Calculated properties

* Mn3Co3B4O12 (R3): PBE+U largest local magnetic moment (spin contribution) 4.610 μB